{"formula": "AlN", "case": "complex formed by aluminum-site hafnium and aluminum-site hafnium (Hf_Al–Hf_Al), charge +1, spin 1/2, about Cs symmetry, nucleus: Al with 4 N at 1.88 to 1.90 Å, 5.34 Å from the atom with the most spin", "xc": "r²SCAN on HSE06 geometries", "quadrupole coupling eQVzz/h of ²⁷Al [MHz]": 1.63, "net spin on the atom (in its Voronoi cell) [electrons]": 0.004}
{"formula": "reaction Rh(acac)(cod)* → Rh(acac)* + cod* on Rh(111) precovered with 15.9 Zn per nm²", "case": "1.57 nm² cell, acac: acetylacetonate, cod: 1,5-cyclooctadiene", "xc": "optB88-vdW//rev-vdW-DF2", "remark": "the same calculation in rev-vdW-DF2 missed its lab check on clean surfaces' barriers; the clean surface's value is doubtful; only an estimate, as no saddle converged; it binds differently on the clean surface", "energy of the transition state less that on the clean surface, both relative to the gas [eV]": 1.37}
{"formula": "pristine InAs(110)", "case": "surface As atom (bonded to H and 3 In; 0.4 Å below the adsorbate-free surface's top heavy atom) beside the adsorbed product of the step H2 → H* + H* (H2 dissociates at a bond to H), at a coverage of 0.64/nm²", "xc": "PBEsol ΔSCF on r²SCAN+rVV10 geometries", "remark": "its lab check passed, but had no case like this; the product may have lower forms", "core-level As 3d5/2 binding-energy shift (relative to the substrate's own line) [eV]": 0.58}
{"formula": "monoclinic HfO2", "case": "complex formed by oxygen-site nitrogen and copper in an interstitial position (N_O–Cu_i), charge +1, spin 1/2, on the O site with 3 Hf at a mean 2.08 Å, about C1 symmetry, nucleus: O with 1 Cu at 1.95 Å and 3 Hf at 2.15 to 2.19 Å, 1.95 Å from the atom with the most spin, mean of 2 alike", "xc": "PBEsol on HSE06 geometries", "isotropic ¹⁷O hyperfine coupling a [MHz]": -42.3, "axial ¹⁷O hyperfine coupling b (A∥ = a + 2b) [MHz]": -19.0, "quadrupole coupling eQVzz/h of ¹⁷O [MHz]": -3.35, "net spin on the atom (in its Voronoi cell) [electrons]": 0.115}